DFT results

half-Heusler magnesium silver antimonide was studied in r²SCAN, where its calculated least direct gap equals 0.70 eV.
LaPS4 (space group I41/acd) was studied in r2SCAN+rVV10 (remark: without LO-TO splitting), where its top optical phonon equals 589 cm⁻¹.